| crystal | space group | system | functional | remark | result |
|---|---|---|---|---|---|
| the reaction WF6* + Si* → WF5* + SiF* on W(110) | - | - | r2SCAN+rVV10//rev-vdW-DF2 | the same calculation in rev-vdW-DF2 missed its lab check; an adsorbed state has a lower form, perhaps behind a barrier | activation barrier from the separately adsorbed reactants 0.83 eV |
| 3C-CSi | - | Be substituting for C | DD-RSH-CAM | a charge may not be stable | transition level above valence band (+1/0) 1.38 eV; transition level below conduction band (+1/0) 1.07 eV |
| aqueous reaction HOOCCOOH + Ta(O)(OH)2(OTa(O)(OH)2) → Ta(O)(OH)2(OC(O)(C(O)(OH))) + Ta(O)(OH)3 | - | non-ionized species at 1 mol·L⁻¹ in pure water, solvent not modeled explicitly | r2SCAN-D4/SMD//B3LYP-D4 | checked against only a few measurements | Gibbs energy of reaction at 25 °C 17.3 kJ/mol |
| *SiH₃CH₃ → *CH₃ + *SiH₃ on the Si-terminated (112) facet of tetragonal-phase MoSi₂ | - | - | RPBE//rev-vdW-DF2 | the surface itself rearranges | energy of the transition state relative to the gas-phase reactant 1.62 eV |
| tetragonal Ti₂N (titanium nitride) | P4₂/mnm | C trapped at a vacancy of Ti | PBEsol on rescaled r2SCAN geometries | not checked against measurements; the lowest interstitial has a host atom off its site, which may take a high barrier to reach; in the undisturbed crystal it would dissolve less, bind to vacancies much more strongly and perhaps move faster | log10 of the vacancies per host atom needed to trap half of the C (100 °C) -2.9; log10 of the vacancies per host atom needed to trap half of the C (400 °C) -1.6; log10 of the vacancies per host atom needed to trap half of the C (800 °C) -1.0 |
| cubic Ir | Fm3̄m | Al-C pair (Al on Ir's site and interstitial C), 108-site cell, d_pair = 3.40 Å, 3 host neighbors in common, CN(C–Ir) = 6 | r2SCAN meta-GGA | not checked against measurements; the interaction reaches far, so further shells and periodic images may matter | binding energy (positive if they attract) 0.172 eV |
| a-InGaZnO₄ (cooling rate 270 K/ps) | - | In atom (bonded to 5 O; to 6 O without the defect; 2.36 Å from the defect) at an O vacancy (charge +2; the missing O was bonded to 2 In and 2 Zn; nearest metals In at 2.4 Å, Zn at 2.4 Å, In at 2.4 Å, Zn at 2.5 Å and Zn at 3.2 Å) | HSE06 on r2SCAN geometries | such values missed their lab check, which had only other elements; a learned potential made the glass | quadrupole coupling C_Q of ¹¹⁵In -307 MHz |
| the second transition state in the aqueous cleavage of the Si-N bond of Si(NH2)3-N(CH3)2 (a cluster model of SiCN) by HF2⁻ | - | 3 further explicit waters, etchant at 1 mol/L, associative path; at this point: Si-N breaks | ωB97M-V/SMD//B3LYP-D4 | - | Si-N Wiberg bond order (bond to the leaving group) 0.17; intrinsic atomic orbital charge on the central Si 1.81 e; intrinsic atomic orbital charge on the leaving N -0.50 e |
| β-N₄Si₃ | - | Pt in an interstitial position, charge +1, spin 1/2, about Ci symmetry, nucleus: Si with 4 N at 1.71 to 1.77 Å, 2.82 Å from the atom with the most spin, mean of 2 alike | DD-PBE0 on HSE06 geometries | the isotropic part lacks core polarization | isotropic ²⁹Si hyperfine coupling a 1.27 MHz; axial ²⁹Si hyperfine coupling b (A∥ = a + 2b) -0.55 MHz |
| interstitial hydrogen in amorphous indium gallium oxide (In:Ga = 1:5) | - | site average | HISS | a learned potential made the glass; not checked against measurements | lowest single-hop barrier (charge +1, the proton moves to another O) 0.88 eV |
| a-SiO₂ with a surface OH coverage of 4.1 per nm² | - | reaction O-H* + Ru(cymene)(chd) → O-Ru(cymene)(chd·H)* (Ru(cymene)(chd) = (1,3-cyclohexadiene)(p-cymene)ruthenium) at a full inhibitor layer of acetic acid (bound by AcOH + OH* → C2H3O2* + H2O; 3.4 per nm²), 1.45 nm² supercell, gas pressure 10 Pa | transition-state theory on optB88-vdW//r2SCAN+rVV10 | not checked against measurements; no saddle was found; one patch of a glass that a learned potential made; the products lie above the transition state; the slab has a lower form; with estimated vibrations | log10 of the forward rate per site in s⁻¹, ignoring the reverse reaction (250 °C) -10.1 |
| solution-phase oxidation by HO₂⁻ of the Ga–P linkage in Ga(OH)₂(H₂O)–PH₂ (a cluster mimicking GaP, with water as solvent) | - | 3 additional explicit water molecules, 1 M etchant, stepwise oxidation | ωB97M-V/SMD//B3LYP-D4 | this method missed its lab check; includes the metal's uptake of water; the metal may hold too few waters | Gibbs energy of the reactant complex relative to the separated reactants (25 °C) -46.2 kJ/mol; Gibbs energy of the first intermediate relative to the separated reactants (with the bond whole and no new group other than water on the metal after the oxidant has split, 25 °C) -298.9 kJ/mol; Gibbs energy of the second transition state relative to the separated reactants (2 H transfers, 25 °C) -296.5 kJ/mol; Gibbs energy of the second intermediate relative to the separated reactants (with the bond whole and no new group other than water on the metal after the oxidant has split, 25 °C) -372.9 kJ/mol; Gibbs energy of the third transition state relative to the separated reactants (Ga-O forms, Ga-P breaks and 2 H transfers, 25 °C) -312.7 kJ/mol; Gibbs energy of the product complex relative to the separated reactants (25 °C) -395.5 kJ/mol |
| HfO₂ (polar orthorhombic, No. 29) doped with Ca and Nb on 3.12% and 6.25% of the cation sites respectively | - | zero stress, single Hf₂₉Nb₂CaO₆₄ SQS, single domain, axis 1 ∥ long axis, axis 3 ∥ P (fluorite reference) | r2SCAN+rVV10 | - | clamped-ion piezoelectric constant e33 0.62 C/m²; internal-strain part of the piezoelectric constant e33 -2.00 C/m²; clamped-ion elastic constant C33 449 GPa |
| amorphous multicomponent oxide with In, Ga and Zn cations in a mole ratio of 1:2:1 | - | Ga atom (bonded to 4 O at 1.77 to 1.90 Å), undefected host, quenched structure no. 4 | HSE06 on r2SCAN geometries | such values missed their lab check; a learned potential made the glass | quadrupole coupling C_Q of ⁷¹Ga 25.4 MHz |
| wurtzite AlN | - | vacancy on the Al sublattice, charge -2, spin 1/2, about Cs symmetry, nucleus: N with 3 Al at 1.79 to 1.80 Å, 3.48 Å from the atom with the most spin, mean of 2 alike | HSE06 hybrid DFT | - | net p spin on the atom (in its PAW sphere) 0.021 electrons |
| vapor-phase conversion of Rh(CH₂CHCH₂)(CO)₂ into Rh(CH₂CHCH₂)(SiH₃)₂(CO)₂ via Si₂H₆ oxidative addition | - | - | ωB97X-D3(BJ) | - | Si-Si distance (broken bond, in the product) 2.93 Å; Si-Si Mayer bond order (broken bond, in the product) 0.17; Rh-Si distance (shorter new bond in the product) 2.37 Å; Rh-Si Mayer bond order (shorter new bond in the product) 0.78; Rh-Si distance (longer new bond in the product) 2.38 Å; Rh-Si Mayer bond order (longer new bond in the product) 0.77 |
| the gas-phase protolysis WOCl4 + H2O2 → WO(OOH)Cl3 + HCl | - | - | transition-state theory with Eckart tunneling on r2SCAN-D4//ωB97X-D3(BJ) | the same calculation in ωB97M-V missed its lab check on rates | log10 of the rate constant in cm³ molecule⁻¹ s⁻¹ (100 °C, high-pressure limit) -15.1; log10 of the rate constant in cm³ molecule⁻¹ s⁻¹ (200 °C, high-pressure limit) -14.9; log10 of the rate constant in cm³ molecule⁻¹ s⁻¹ (300 °C, high-pressure limit) -14.8; log10 of the rate constant in cm³ molecule⁻¹ s⁻¹ (400 °C, high-pressure limit) -14.6 |
| amorphous multicomponent oxide with In, Ga and Zn cations in a mole ratio of 4:1:1 | - | O atom (bonded to 3 In at 2.10 to 2.15 Å), undefected host, quenched structure no. 1 | HSE06 on r2SCAN geometries | such values missed their lab check; a learned potential made the glass | quadrupole coupling C_Q of ¹⁷O 5.88 MHz |
| In-doped 4H-SiC (P6₃mc, 1.3×10²¹ cm⁻³, 2.78% of Si sites substituted) | - | charge-neutral periodic doping, hexagonal site bonded to 4 carbon atoms, cell fixed to the undoped r2SCAN lattice, dopant site symmetry 3m, no spin-orbit interaction | TASK on r2SCAN geometries | not checked against measurements; another form is close in energy, and other methods may prefer it; its carriers are neither clearly free nor bound | shift of the conduction band edge on doping (aligned at the host's cores) 0.089 eV; spectral weight kept by the conduction band edge 97 %; share of the conduction band edge on In 1.6 %; spin splitting of the conduction band edge (minority minus majority) 0.008 eV |
| Al(110) slab, initially bare, with Cl surface coverage of 2.2 atoms per square nanometre | - | reaction 1/2 Cl2(g) → Cl(surface), surface area of 0.90 nm² per cell | r2SCAN+rVV10 | this method missed its lab check | mean reaction energy (from zero up to this coverage) -2.55 eV; mean reaction energy (from 1.1 per nm² up to this coverage) -2.53 eV |
| H-capped silicon (100)-(2×1) surface, one H on each atom of the dimers | - | inhibitor layer of ethanol (bound by EtOH → C2H5O* + H*, opening a bond of the surface), A = 1.18 nm² per cell | HSE06-D3(BJ)//r2SCAN+rVV10 | r2SCAN+rVV10 missed its lab check on layers' densities and losses; this layer may not form | reaction energy per added molecule (from 0 to 0.8 per nm²) -0.86 eV; reaction energy per added molecule (from 0.8 to 1.7 per nm²) -1.02 eV; reaction energy per added molecule (from 1.7 to 2.5 per nm²) -0.49 eV; reaction energy per added molecule (from 2.5 to 3.4 per nm²) -0.54 eV |
| clean (001) surface of monoclinic WO₃ | - | ordered monolayer of the phosphonic acid C12H27O3P (R-PO(OH)2 → RPO3H* + H*, R = dodecyl, H* on a surface anion), Γ = 3.69 molecules nm⁻², 2/cell | r2SCAN+rVV10 on rev-vdW-DF2 geometries | not checked against measurements; protons moved, so the layer isn't quite the equation's product | reaction energy per molecule (from the uncoated surface and the gas, negative if favourable) -2.93 eV |
| electron-induced ion-pair dissociation of gaseous SnF₄(AsH₃) into AsH₃⁺ and SnF₄⁻ | - | - | B2GP-PLYP-D3(BJ)//ωB97X-D3(BJ) | not checked against measurements | thermochemical threshold energy at 0 K 7.70 eV |
| amorphous multicomponent oxide with In, Ga and Zn cations in a mole ratio of 2:1:1 | - | O atom (bonded to 2 In and 2 Ga at 1.88 to 2.41 Å), undefected host, quenched structure no. 3 | r2SCAN with semicore states | such values missed their lab check; a learned potential made the glass | quadrupole coupling C_Q of ¹⁷O -3.75 MHz |